Calculated properties

[r2SCAN+SOC] Sr3CeTh2P6 in C2/m: valence spin splitting = 0.00 meV, valence spin splitting coefficient α = 0.00 eV Å, conduction spin splitting = 0.00 meV, conduction spin splitting coefficient α = 0.00 eV Å
[DFT (r2SCAN)] Nb6PdPt in I4/mmm: states at the Fermi level per eV per atom of its element (Nb 4d) = 1.04, states at the Fermi level per eV per atom of its element (Pd 4d) = 0.53, states at the Fermi level per eV per atom of its element (Pt 5d) = 0.41